Simulation summary

transition-state theory on RPBE//r2SCAN+rVV10 gives the etch step (*Si)3Si• + COF2(g) → (*Si)3SiF + COF(g) (the dangling bond taking F from COF2) on H-Si(111) surface with each top Si atom singly terminated (1.15 nm² cell) (remark: r2SCAN+rVV10 missed its lab check on barriers; a lower path may exist; semilocal DFT tends to lower or remove radicals' barriers) a log10 of the forward rate per vacant site (s⁻¹) from the gas at a reactant partial pressure of 1 Torr and 25 °C of -15.7, a log10 of the forward rate per vacant site (s⁻¹) from the gas at a reactant partial pressure of 1 Torr and 250 °C of -7.7 and a log10 of the forward rate per vacant site (s⁻¹) from the gas at a reactant partial pressure of 1 Torr and 600 °C of -3.2.
transition-state theory on rev-vdW-DF2//r2SCAN+rVV10 predicts that the etch step (*O)2SiF2 + HF(g) → (*O)SiF3 + *OH (HF breaking the Si-O back bond; once the site has reacted with 1 HF) on amorphous SiO2 with 1.4 free OH per nm² (at the Si that starts bonded to F at 1.58, F at 1.58, O at 1.59 and O at 1.60 Å, whose 1.60 Å bond breaks, 1.45 nm² cell) (remark: r2SCAN+rVV10 missed its lab check on barriers; one patch of a glass that a learned potential made; one site of one small amorphous model; the surface is metastable, as it has a lower form) has a log10 of the forward rate per vacant site (s⁻¹) from the gas at a reactant partial pressure of 1 Torr and 25 °C of -5.1, a log10 of the forward rate per vacant site (s⁻¹) from the gas at a reactant partial pressure of 1 Torr and 250 °C of -1.9, a log10 of the forward rate per vacant site (s⁻¹) from the gas at a reactant partial pressure of 1 Torr and 600 °C of -0.1, a log₁₀ of the surface reaction rate constant k (s⁻¹) from the adsorbed state at 25 °C of -1.7, a log₁₀ of the surface reaction rate constant k (s⁻¹) from the adsorbed state at 250 °C of 4.2 and a log₁₀ of the surface reaction rate constant k (s⁻¹) from the adsorbed state at 600 °C of 7.3.